Simulation summary

WRuAl in Cmcm was studied in DFT (r2SCAN), where its average atomic basin volume of tungsten from Bader analysis equals 16.2 Å^3, its average atomic basin volume of ruthenium from Bader analysis equals 21.1 Å^3 and its average atomic basin volume of aluminum from Bader analysis equals 5.6 Å^3.